Computed values

compound & system & theory & remark & a_iso (95Mo, atom with the most spin, q = -1) [MHz] \\
\hline
interstitial O near the interface of amorphous SiO2 on monolayer MoS2 & 0.1 Å into the monolayer MoS2 from interface 1, bonded to 1 S at charge 0, bonded to 1 S at charge -2 & HSE06+D3(BJ) & one site in one model; a charge may be bound only by the small cell; this method missed its lab check & 8.3 \\